Relaxed structures from a DFT study of an O vacancy near the interface of amorphous Al2O3 on β-Ga2O3(-201)

They can include metastable forms and reference structures, such as a clean host or a free molecule. Learned potentials proposed many of the starting structures, and made any amorphous part.

A periodic cell (Al48Ga60O161, charge +2), relaxed in r2SCAN:
269
Lattice="10.5862 0 0 0.3246 10.5813 0 0 0 25.3893" pbc="T T T"
Al 0.47 9.929 0.02
Ga 5.986 8.666 0.128
Ga 3.698 6.647 0.198
Ga 9.894 2.245 0.335
Ga 7.839 0.124 0.413
Ga 1.7 4.237 0.413
O 3.388 4.848 0.822
O 5.462 6.933 0.806
O 0.996 2.679 1.087
O 6.236 4 1.14
O 0.4 5.506 1.087
O 7.607 9.068 1.074
O 4.778 9.928 1.113
O 9.599 0.453 1.191
O 3.892 1.899 1.222
O 8.398 6.12 1.177
O 6.664 1.397 1.284
O 2.634 7.665 1.291
O 10.493 8.474 1.33
O 1.855 10.415 1.301
O 8.857 3.349 1.448
Ga 6.48 5.858 2.007
Ga 4.355 3.744 2.055
Ga 3.225 9.26 2.14
Ga 2.09 1.592 2.193
Ga 1.059 7.157 2.228
Ga 8.71 7.999 2.182
Ga 5.086 0.773 2.392
Ga 7.295 2.861 2.457
Ga 9.416 4.918 2.471
Ga 10.855 10.093 2.622
O 4.963 5.281 3.125
O 2.791 3.183 3.176
O 7.153 7.332 3.195
O 3.32 0.371 3.264
O 5.518 2.524 3.301
O 7.688 4.601 3.342
O 9.907 6.697 3.274
O 2.082 6.021 3.449
O 4.301 8.181 3.448
O 1.525 8.816 3.386
O 0.654 1.058 3.484
O 9.288 9.409 3.511
O 8.325 1.738 3.649
O 10.532 3.922 3.61
O 6.449 10.257 3.554
Ga 3.808 6.471 3.934
Ga 6.007 8.523 3.99
Ga 10.03 2.24 4.137
Ga 1.684 4.335 4.068
Ga 7.803 0.067 4.159
Ga 3.137 0.56 5.087
Ga 5.352 2.707 5.127
Ga 9.765 6.882 5.123
Ga 7.587 4.695 5.167
Ga 1.468 8.931 5.205
O 4.84 1.02 5.643
O 7.058 3.037 5.757
O 9.239 5.23 5.756
O 0.84 7.314 5.766
O 3.123 9.46 5.753
O 2.055 1.755 5.944
O 4.196 3.858 5.918
O 1.488 4.505 5.943
O 6.372 5.872 5.86
O 3.678 6.622 5.862
O 5.959 8.72 5.948
O 0.314 10.206 5.907
O 9.862 2.386 5.997
O 7.666 0.129 6.065
O 8.621 8.054 6.054
Ga 5.824 0.016 6.837
Ga 7.032 7.309 6.82
Ga 4.822 5.358 6.937
Ga 1.901 6.237 6.949
Ga 4.122 8.344 6.929
Ga 9.43 9.609 6.856
Ga 0.543 1.175 6.986
Ga 8.118 2.024 7.016
Ga 2.68 3.264 6.981
Ga 10.297 4.154 6.977
O 5.323 7.121 7.934
O 9.331 0.748 7.962
O 6.549 1.392 7.987
O 0.922 2.912 7.992
O 8.735 3.567 8.016
O 3.108 5.03 7.984
O 0.339 5.682 8.002
O 2.555 7.785 7.956
O 4.798 9.887 7.971
O 1.583 0.064 8.19
O 3.75 2.174 8.177
O 5.9 4.301 8.183
O 8.059 6.443 8.186
O 10.277 8.556 8.192
Ga 3.277 0.495 8.761
Ga 5.421 2.63 8.788
Ga 7.574 4.76 8.788
Ga 9.762 6.877 8.769
Ga 1.408 8.97 8.758
Ga 9.164 0.914 9.823
Ga 5.182 7.304 9.804
Ga 0.781 3.056 9.855
Ga 2.984 5.177 9.858
O 6.902 7.643 10.329
O 9.098 9.777 10.315
O 0.285 1.36 10.364
O 2.488 3.488 10.375
O 4.684 5.628 10.393
O 3.116 0.666 10.612
O 8.01 2.103 10.614
O 5.279 2.795 10.643
O 10.204 4.252 10.625
O 9.672 7.004 10.636
O 4.03 8.484 10.602
O 1.285 9.101 10.614
O 5.853 0.018 10.691
O 7.472 4.879 10.652
O 1.83 6.367 10.659
Ga 7.426 9.306 10.814
Ga 1.338 0.322 11.612
Ga 8.664 3.636 11.631
Ga 2.491 7.89 11.641
Ga 10.169 8.746 11.621
Ga 6.443 1.599 11.698
Ga 3.507 2.453 11.66
Ga 5.671 4.56 11.693
Ga 0.258 5.781 11.677
Ga 7.887 6.564 11.67
Ga 4.59 10.044 11.673
O 8.356 8.355 12.409
O 1.956 1.846 12.607
O 4.105 4.003 12.638
O 10.698 10.307 12.599
O 4.696 1.217 12.734
O 6.916 3.309 12.726
O 6.314 6.089 12.677
O 2.868 9.636 12.66
O 7.522 0.418 12.795
O 9.701 2.588 12.817
O 1.289 4.703 12.842
O 9.108 5.479 12.761
O 0.634 7.563 12.786
O 5.717 8.924 12.798
O 3.46 6.877 12.941
Ga 9.216 0.91 13.356
Ga 0.803 3.03 13.398
Ga 2.95 5.184 13.467
Ga 5.16 7.288 13.47
Ga 7.335 9.393 13.566
Al 2.778 9.755 14.444
Al 4.646 1.233 14.548
Al 6.881 3.401 14.544
Al 9.13 5.528 14.598
Al 0.55 7.666 14.62
O 4.45 10.154 14.918
O 6.293 1.765 14.973
O 8.546 3.904 15.04
O 1.284 0.284 15.126
O 10.767 5.994 15.108
O 9.063 0.99 15.179
O 0.723 2.95 15.217
O 5.659 4.557 15.197
O 2.15 8.261 15.162
O 2.873 5.078 15.267
O 7.998 6.727 15.28
O 5.333 7.404 15.307
O 7.252 9.514 15.336
O 3.507 2.336 15.36
O 9.952 8.784 15.385
Al 6.432 6.096 15.923
Al 1.834 1.745 16.021
Al 4.053 3.923 16.106
Al 7.282 0.733 16.166
Al 9.628 2.775 16.212
Al 5.527 9.07 16.21
Al 10.486 10.385 16.174
Al 1.348 5.175 16.455
Al 8.451 8.32 16.476
O 7.948 2.32 17.016
Al 2.318 8.334 16.982
O 5.603 0.168 17.053
O 0.089 1.407 17.115
O 10.462 4.2 17.186
O 1.482 6.803 17.337
O 3.928 9.075 17.264
O 8.701 10.241 17.265
O 2.641 4.188 17.428
O 6.947 5.262 17.378
O 6.727 8.093 17.358
O 1.019 9.494 17.437
O 2.581 1.062 17.553
O 5.091 3.534 17.659
O 9.299 7.201 17.708
Al 4.065 0.171 17.935
Al 6.967 3.417 18.093
Al 1.05 0.456 18.295
Al 8.214 5.937 18.375
Al 3.804 4.118 18.727
Al 0.321 7.408 18.706
Al 7.78 0.51 18.872
Al 10.209 4.091 18.923
O 8.454 4.245 18.991
Al 6.61 8.252 19.139
O 6.624 1.901 19.151
O 10.69 5.736 19.556
O 2.093 7.898 19.613
O 4.361 0.44 19.677
O 4.169 5.561 19.664
O 7.476 6.789 19.731
O 4.908 8.333 19.723
O 7.532 9.61 19.737
O 0.463 2.852 19.848
O 9.141 0.672 19.914
O 10.294 8.574 19.928
O 1.162 0.16 19.957
O 3.487 2.929 19.992
Al 3.594 7.169 20.126
Al 5.215 2.057 20.275
Al 1.94 3.05 20.811
Al 4.406 9.707 20.806
Al 10.531 1.259 20.915
Al 1.229 9.094 20.85
Al 9.058 9.579 20.887
O 5.816 3.709 20.957
Al 5.029 5.288 21.335
Al 0.327 5.804 21.305
Al 7.987 6.473 21.403
O 1.665 4.64 21.662
O 9.246 5.221 21.846
O 4.08 6.846 21.811
O 2.907 9.407 21.77
O 1.573 1.806 21.95
O 8.648 8.009 21.933
O 10.604 10.22 21.936
O 5.409 1.461 21.972
O 0.91 7.306 22
O 6.406 6.224 22.083
O 5.53 9.304 22.104
O 9.503 2.193 22.248
O 8.147 10.523 22.337
Al 5.614 3.124 22.748
Al 6.161 0.053 22.75
O 4.295 4.392 22.763
Al 5.483 7.622 22.831
Al 8.901 3.722 22.897
Al 9.265 0.63 23.217
Al 2.653 4.742 23.157
O 7.2 3.691 23.479
Al 3.105 9.384 23.557
Al 1.744 1.699 23.67
Al 0.981 7.35 23.731
Al 8.628 8.278 23.676
O 6.921 7.946 24.005
O 3.059 0.507 24.099
O 2.069 3.386 24.143
O 2.181 6.098 24.226
O 9.869 7.03 24.25
O 4.267 8.126 24.203
O 1.529 8.928 24.271
O 0.243 1.013 24.367
O 5.28 2.405 24.399
O 9.752 4.125 24.428
O 9.411 9.714 24.422
O 6.211 10.483 24.514
O 8.263 1.665 24.693
Al 4.494 0.963 25.124
Al 6.829 2.876 25.117
Al 9.586 5.647 25.297

A periodic cell (Al48Ga60O161, charge +1, net moment 1 μB), relaxed in r2SCAN:
269
Lattice="10.5862 0 0 0.3246 10.5813 0 0 0 25.3893" pbc="T T T"
Al 0.466 9.928 0.021
Ga 5.976 8.672 0.122
Ga 3.689 6.648 0.204
Ga 9.888 2.247 0.338
Ga 7.834 0.132 0.412
Ga 1.698 4.229 0.43
O 3.385 4.848 0.818
O 5.455 6.933 0.787
O 7.607 9.069 1.045
O 0.992 2.668 1.084
O 6.219 4.007 1.15
O 0.403 5.506 1.07
O 4.77 9.94 1.102
O 9.597 0.459 1.179
O 3.888 1.902 1.23
O 8.395 6.122 1.159
O 6.659 1.418 1.266
O 2.62 7.678 1.277
O 10.494 8.48 1.309
O 1.854 10.42 1.304
O 8.832 3.366 1.417
Ga 6.469 5.867 2.006
Ga 4.349 3.75 2.072
Ga 3.22 9.264 2.148
Ga 2.086 1.593 2.214
Ga 1.051 7.167 2.227
Ga 8.703 8.008 2.174
Ga 5.078 0.781 2.402
Ga 7.283 2.878 2.469
Ga 9.399 4.928 2.466
Ga 10.851 10.1 2.62
O 4.954 5.292 3.123
O 2.779 3.194 3.165
O 7.138 7.341 3.158
O 3.324 0.375 3.283
O 5.514 2.517 3.321
O 7.681 4.617 3.347
O 9.908 6.7 3.252
O 2.08 6.02 3.428
O 4.293 8.18 3.419
O 1.508 8.819 3.39
O 0.643 1.063 3.483
O 9.275 9.425 3.467
O 6.456 10.251 3.518
O 8.329 1.75 3.615
O 10.531 3.921 3.578
Ga 3.797 6.48 3.94
Ga 5.998 8.522 3.988
Ga 7.801 0.08 4.146
Ga 10.023 2.25 4.137
Ga 1.674 4.343 4.065
Ga 3.186 0.531 5.127
Ga 9.772 6.871 5.114
Ga 5.377 2.658 5.167
Ga 7.579 4.736 5.184
Ga 1.424 8.938 5.219
O 4.886 0.972 5.7
O 9.264 5.209 5.735
O 0.856 7.286 5.746
O 7.076 3.062 5.754
O 3.094 9.439 5.751
O 4.222 3.839 5.929
O 1.499 4.489 5.934
O 6.404 5.922 5.907
O 3.674 6.604 5.855
O 5.899 8.706 5.904
O 10.848 10.179 5.942
O 7.688 0.202 6.019
O 2.073 1.726 5.954
O 9.878 2.388 5.99
O 8.622 8.052 5.968
Ga 4.847 5.364 6.931
Ga 1.908 6.228 6.947
Ga 7.051 7.413 6.884
Ga 4.112 8.34 6.923
Ga 9.334 9.591 6.91
Ga 6.224 10.513 6.926
Ga 0.532 1.15 6.976
Ga 8.12 2.023 7.005
Ga 2.69 3.252 6.975
Ga 10.302 4.143 6.976
O 5.292 7.112 7.941
O 9.337 0.77 7.97
O 6.566 1.411 8.009
O 0.93 2.903 7.988
O 8.746 3.56 8.02
O 3.113 5.02 7.98
O 0.356 5.662 8.006
O 2.55 7.771 7.96
O 4.759 9.871 7.988
O 1.566 0.064 8.208
O 3.743 2.179 8.2
O 5.9 4.308 8.201
O 8.085 6.425 8.19
O 10.286 8.53 8.194
Ga 3.265 0.495 8.76
Ga 5.423 2.632 8.787
Ga 7.583 4.757 8.786
Ga 9.777 6.859 8.774
Ga 1.403 8.961 8.756
Ga 9.173 0.933 9.814
Ga 0.784 3.056 9.845
Ga 2.981 5.17 9.847
Ga 5.16 7.293 9.794
O 6.882 7.609 10.342
O 9.129 9.794 10.33
O 0.287 1.37 10.386
O 2.484 3.489 10.392
O 4.671 5.622 10.413
O 3.119 0.662 10.621
O 8.017 2.103 10.63
O 10.209 4.247 10.632
O 9.675 6.998 10.646
O 4.027 8.473 10.617
O 1.286 9.098 10.623
O 5.862 0.005 10.699
O 5.281 2.788 10.652
O 7.472 4.874 10.661
O 1.831 6.358 10.666
Ga 7.435 9.291 10.653
Ga 1.342 0.315 11.613
Ga 8.665 3.637 11.634
Ga 2.487 7.885 11.643
Ga 10.164 8.745 11.632
Ga 6.452 1.591 11.697
Ga 3.512 2.444 11.659
Ga 5.673 4.554 11.692
Ga 0.259 5.776 11.675
Ga 7.886 6.566 11.68
Ga 4.595 10.031 11.67
O 8.356 8.353 12.393
O 1.965 1.837 12.624
O 10.706 10.303 12.618
O 4.703 1.209 12.737
O 6.917 3.309 12.733
O 4.111 3.99 12.652
O 6.315 6.078 12.695
O 2.868 9.632 12.668
O 7.52 0.444 12.822
O 9.701 2.596 12.833
O 9.109 5.474 12.772
O 0.637 7.56 12.794
O 5.69 8.922 12.821
O 1.285 4.704 12.854
O 3.453 6.872 12.952
Ga 9.22 0.912 13.354
Ga 0.809 3.025 13.396
Ga 2.953 5.175 13.464
Ga 5.156 7.281 13.47
Ga 7.329 9.397 13.521
Al 2.78 9.754 14.445
Al 4.648 1.233 14.543
Al 6.879 3.401 14.542
Al 9.132 5.521 14.602
Al 0.555 7.661 14.618
O 4.446 10.161 14.933
O 6.29 1.771 14.989
O 1.285 0.277 15.137
O 8.541 3.901 15.057
O 10.768 5.991 15.117
O 9.071 0.994 15.184
O 0.727 2.945 15.221
O 5.659 4.554 15.204
O 2.154 8.258 15.165
O 2.873 5.074 15.269
O 8.002 6.72 15.287
O 5.33 7.397 15.312
O 7.255 9.511 15.311
O 3.51 2.334 15.364
O 9.96 8.78 15.386
Al 6.432 6.094 15.923
Al 1.839 1.742 16.022
Al 4.055 3.922 16.105
Al 7.29 0.721 16.151
Al 9.631 2.765 16.213
Al 5.535 9.068 16.197
Al 10.491 10.381 16.172
Al 1.35 5.171 16.453
Al 8.453 8.318 16.462
O 7.956 2.301 17.036
Al 2.325 8.33 16.981
O 5.617 0.158 17.059
O 0.095 1.402 17.12
O 10.465 4.196 17.188
O 1.488 6.799 17.341
O 3.934 9.069 17.265
O 8.707 10.229 17.254
O 2.641 4.186 17.431
O 6.944 5.261 17.382
O 6.734 8.092 17.351
O 1.023 9.486 17.442
O 2.587 1.056 17.554
O 5.092 3.532 17.663
O 9.302 7.2 17.706
Al 4.073 0.165 17.931
Al 6.968 3.415 18.094
Al 1.056 0.45 18.294
Al 8.214 5.941 18.372
Al 3.804 4.118 18.728
Al 0.322 7.413 18.702
Al 7.784 0.521 18.854
Al 10.21 4.096 18.924
O 8.456 4.249 18.991
Al 6.615 8.26 19.131
O 6.623 1.907 19.157
O 10.693 5.74 19.557
O 2.096 7.902 19.614
O 4.363 0.443 19.675
O 4.17 5.562 19.662
O 7.477 6.797 19.727
O 4.912 8.337 19.717
O 7.536 9.619 19.725
O 9.144 0.679 19.9
O 0.464 2.86 19.852
O 10.295 8.579 19.925
O 1.165 0.164 19.958
O 3.486 2.933 19.997
Al 3.598 7.172 20.122
Al 5.214 2.062 20.279
Al 1.938 3.057 20.817
Al 4.408 9.71 20.803
Al 10.53 1.264 20.912
Al 1.228 9.097 20.852
Al 9.057 9.589 20.881
O 5.815 3.713 20.962
Al 5.028 5.292 21.338
Al 0.325 5.81 21.307
Al 7.986 6.482 21.401
O 1.664 4.647 21.666
O 9.242 5.226 21.84
O 4.083 6.852 21.805
O 2.909 9.414 21.769
O 8.646 8.018 21.93
O 10.602 10.227 21.928
O 5.403 1.466 21.974
O 1.572 1.812 21.953
O 0.908 7.314 21.997
O 6.405 6.229 22.079
O 5.539 9.308 22.091
O 9.499 2.198 22.239
O 8.145 10.537 22.323
Al 6.161 0.059 22.748
Al 5.611 3.127 22.758
O 4.292 4.397 22.763
Al 5.482 7.631 22.829
Al 8.895 3.724 22.896
Al 9.261 0.636 23.217
Al 2.651 4.747 23.165
O 7.197 3.694 23.486
Al 3.104 9.395 23.558
Al 1.742 1.705 23.676
Al 0.982 7.357 23.731
Al 8.627 8.277 23.678
O 6.919 7.95 23.996
O 3.058 0.517 24.099
O 2.066 3.392 24.147
O 2.191 6.115 24.216
O 9.869 7.028 24.24
O 4.268 8.142 24.193
O 1.527 8.938 24.262
O 0.24 1.016 24.36
O 5.275 2.408 24.405
O 9.758 4.128 24.413
O 9.412 9.716 24.408
O 6.206 10.488 24.505
O 8.263 1.662 24.678
Al 4.493 0.963 25.135
Al 6.825 2.871 25.136
Al 9.588 5.644 25.291

A periodic cell (Al48Ga60O161, charge -1, net moment 1 μB), relaxed in r2SCAN:
269
Lattice="10.5862 0 0 0.3246 10.5813 0 0 0 25.3893" pbc="T T T"
Al 0.466 9.93 0.031
Ga 5.973 8.676 0.124
Ga 3.686 6.648 0.219
Ga 9.881 2.245 0.349
Ga 7.832 0.137 0.418
Ga 1.695 4.226 0.451
O 3.387 4.846 0.809
O 5.457 6.936 0.778
O 7.61 9.069 1.034
O 0.988 2.659 1.078
O 0.404 5.511 1.066
O 4.771 9.947 1.098
O 9.593 0.461 1.176
O 3.887 1.901 1.236
O 6.212 4.006 1.154
O 8.392 6.127 1.159
O 6.656 1.422 1.259
O 2.617 7.689 1.276
O 10.492 8.492 1.309
O 1.853 10.424 1.308
O 8.816 3.37 1.409
Ga 6.462 5.875 2.021
Ga 4.346 3.752 2.086
Ga 2.083 1.593 2.234
Ga 1.048 7.18 2.244
Ga 8.694 8.017 2.191
Ga 3.22 9.269 2.17
Ga 5.074 0.781 2.425
Ga 7.275 2.879 2.486
Ga 9.387 4.939 2.479
Ga 10.844 10.106 2.635
O 4.945 5.3 3.119
O 2.764 3.207 3.151
O 7.13 7.351 3.166
O 3.326 0.378 3.304
O 5.511 2.51 3.341
O 9.896 6.715 3.262
O 7.67 4.622 3.351
O 2.079 6.028 3.427
O 4.299 8.181 3.426
O 1.505 8.828 3.397
O 0.633 1.071 3.482
O 9.266 9.433 3.477
O 6.461 10.244 3.526
O 8.327 1.742 3.616
O 10.525 3.922 3.573
Ga 3.795 6.483 3.965
Ga 5.996 8.523 4.038
Ga 1.667 4.353 4.077
Ga 7.794 0.082 4.191
Ga 10.015 2.256 4.157
Ga 9.746 6.9 5.138
Ga 3.22 0.522 5.169
Ga 5.386 2.631 5.207
Ga 7.568 4.746 5.199
Ga 1.414 8.952 5.237
O 4.924 0.938 5.749
O 9.258 5.223 5.736
O 0.843 7.294 5.749
O 7.09 3.062 5.755
O 3.095 9.425 5.751
O 4.226 3.833 5.939
O 1.491 4.495 5.943
O 6.393 5.937 5.917
O 3.667 6.607 5.876
O 2.079 1.723 5.964
O 9.876 2.394 6.006
O 8.604 8.074 6.024
O 5.904 8.708 5.951
O 10.832 10.189 5.957
O 7.692 0.207 6.057
Ga 4.838 5.37 6.947
Ga 7.03 7.416 6.929
Ga 0.527 1.159 6.993
Ga 8.121 2.04 7.04
Ga 2.683 3.259 6.982
Ga 10.296 4.156 6.992
Ga 1.897 6.237 6.963
Ga 4.098 8.345 6.965
Ga 9.325 9.617 6.962
Ga 6.268 10.475 7.055
O 9.337 0.781 8.009
O 6.557 1.475 8.019
O 0.926 2.909 8.004
O 8.742 3.587 8.024
O 3.107 5.024 7.995
O 0.345 5.675 8.011
O 5.286 7.116 7.98
O 2.526 7.779 7.967
O 4.694 9.889 7.996
O 1.545 0.07 8.218
O 3.728 2.197 8.215
O 5.897 4.33 8.209
O 8.075 6.437 8.214
O 10.274 8.542 8.223
Ga 3.235 0.521 8.779
Ga 5.401 2.664 8.804
Ga 7.578 4.766 8.816
Ga 9.773 6.864 8.794
Ga 1.395 8.967 8.787
Ga 7.326 9.399 9.514
Ga 9.193 0.89 9.88
Ga 0.788 3.051 9.866
Ga 2.985 5.163 9.868
Ga 5.203 7.267 9.861
O 0.308 1.361 10.418
O 2.494 3.475 10.418
O 4.68 5.596 10.442
O 6.881 7.745 10.403
O 8.989 9.803 10.401
O 3.119 0.646 10.634
O 8.048 2.127 10.63
O 10.215 4.251 10.636
O 3.999 8.44 10.61
O 1.248 9.102 10.637
O 6.201 10.564 10.585
O 5.299 2.786 10.663
O 7.471 4.913 10.674
O 1.825 6.349 10.665
O 9.663 7.002 10.656
Ga 1.356 0.284 11.636
Ga 6.489 1.498 11.598
Ga 10.049 8.76 11.637
Ga 4.674 9.981 11.581
Ga 3.539 2.414 11.672
Ga 8.662 3.675 11.663
Ga 5.705 4.537 11.716
Ga 0.252 5.782 11.687
Ga 7.877 6.677 11.68
Ga 2.448 7.886 11.663
O 10.694 10.295 12.627
O 4.737 1.18 12.707
O 1.989 1.814 12.655
O 6.937 3.32 12.737
O 4.132 3.964 12.68
O 6.325 6.09 12.701
O 8.539 8.173 12.693
O 2.87 9.616 12.664
O 7.511 0.472 12.848
O 9.712 2.599 12.843
O 9.115 5.43 12.768
O 0.679 7.547 12.774
O 5.668 8.928 12.841
O 1.295 4.694 12.859
O 3.456 6.859 12.954
Ga 9.214 0.917 13.343
Ga 0.823 3.013 13.39
Ga 7.363 9.365 13.382
Ga 2.966 5.162 13.453
Ga 5.156 7.284 13.46
Al 2.792 9.742 14.427
Al 4.67 1.219 14.503
Al 6.886 3.39 14.525
Al 9.135 5.505 14.584
Al 0.557 7.653 14.58
O 4.446 10.166 14.945
O 6.293 1.773 15.004
O 1.295 0.254 15.146
O 8.541 3.885 15.082
O 0.185 5.986 15.113
O 9.086 0.996 15.185
O 0.741 2.93 15.224
O 5.665 4.539 15.208
O 2.161 8.245 15.151
O 7.262 9.501 15.241
O 2.88 5.059 15.266
O 8.013 6.684 15.319
O 5.33 7.381 15.311
O 3.527 2.316 15.352
O 9.989 8.764 15.395
Al 6.431 6.079 15.916
Al 1.86 1.725 16.005
Al 7.308 0.676 16.1
Al 4.063 3.905 16.09
Al 9.641 2.739 16.208
Al 5.565 9.063 16.151
Al 10.501 10.363 16.166
Al 1.356 5.162 16.436
Al 8.46 8.3 16.411
Al 2.34 8.315 16.951
O 5.648 0.131 17.062
O 0.108 1.381 17.125
O 7.976 2.254 17.076
O 10.475 4.184 17.185
O 8.724 10.205 17.226
O 1.509 6.787 17.343
O 6.75 8.086 17.33
O 3.948 9.052 17.254
O 2.643 4.172 17.427
O 6.923 5.254 17.394
O 2.607 1.041 17.544
O 1.04 9.46 17.451
O 5.091 3.515 17.661
O 9.311 7.197 17.698
Al 4.094 0.143 17.909
Al 6.97 3.407 18.087
Al 1.078 0.431 18.282
Al 8.208 5.949 18.355
Al 3.805 4.112 18.718
Al 0.328 7.427 18.682
Al 7.795 0.549 18.801
Al 10.215 4.109 18.916
O 8.461 4.26 18.983
Al 6.628 8.278 19.102
O 6.62 1.917 19.167
O 10.706 5.749 19.553
O 2.102 7.906 19.625
O 4.364 0.441 19.661
O 4.171 5.558 19.655
O 7.481 6.812 19.715
O 4.923 8.339 19.704
O 7.544 9.64 19.696
O 9.143 0.694 19.88
O 0.462 2.877 19.858
O 10.298 8.588 19.917
O 1.167 0.174 19.952
O 3.483 2.937 19.999
Al 3.609 7.175 20.107
Al 5.21 2.063 20.276
Al 1.937 3.067 20.822
Al 1.228 9.103 20.849
Al 4.413 9.71 20.792
Al 10.525 1.275 20.899
Al 9.052 9.61 20.859
O 5.811 3.716 20.968
Al 5.028 5.295 21.337
Al 0.327 5.822 21.302
Al 7.986 6.498 21.388
O 1.664 4.658 21.67
O 9.239 5.238 21.83
O 4.09 6.861 21.792
O 2.915 9.427 21.767
O 8.642 8.035 21.921
O 10.597 10.241 21.914
O 5.39 1.47 21.972
O 1.572 1.821 21.955
O 0.901 7.327 21.997
O 6.408 6.235 22.07
O 5.552 9.312 22.073
O 9.495 2.209 22.232
O 8.143 10.556 22.309
Al 6.16 0.066 22.744
Al 5.605 3.129 22.764
O 4.287 4.404 22.763
Al 5.484 7.641 22.823
Al 8.889 3.735 22.894
Al 9.259 0.645 23.215
Al 2.646 4.752 23.175
O 7.192 3.695 23.486
Al 3.104 9.405 23.559
Al 1.739 1.712 23.681
Al 0.98 7.365 23.732
Al 8.628 8.282 23.675
O 6.919 7.956 23.988
O 3.058 0.525 24.1
O 2.061 3.398 24.151
O 2.193 6.13 24.205
O 9.866 7.034 24.236
O 4.272 8.158 24.178
O 1.525 8.948 24.257
O 0.237 1.018 24.354
O 5.274 2.408 24.406
O 9.751 4.144 24.401
O 9.413 9.72 24.396
O 6.202 10.49 24.496
O 8.262 1.661 24.671
Al 4.494 0.96 25.151
Al 6.823 2.872 25.15
Al 9.587 5.65 25.297
